First-principles data

decomposition of surface-bound Ir(CH2CHCH2)3 to surface-bound Ir(CH2CHCH2)2(CH2CHCH) and H on Ir(111) with 3.7 coadsorbed NH per nm², cell cross-section 1.61 nm^2; harmonic transition-state theory on RPBE//rev-vdW-DF2 (remark: the layer rearranges into a lower form than its reference; counts from the reactant's rearranged layer; the top may be too high, as its layer is in a higher form than the reactant's; the search may have missed a lower arrangement of the layer; the barrier may be far too high, as the top wasn't joined to the reactant; the barrier may be too low, as DFT didn't follow the whole path; no saddle, as the path falls straight to the products; may be too fast, as any rise to the separated fragments isn't counted; the reactant is unbound in this method, so this means little); log10 of the rate constant of the forward reaction in s⁻¹ at 200 °C: -2.4; log10 of the rate constant of the forward reaction in s⁻¹ at 300 °C: 0.2; log10 of the rate constant of the forward reaction in s⁻¹ at 400 °C: 2.1